First-principles data

| compound | space group | system | method | volume change [%] |
|---|---|---|---|---|
| GeSb2S4 | I-4m2, tetragonal | at 1 GPa | PBE | -1.658 |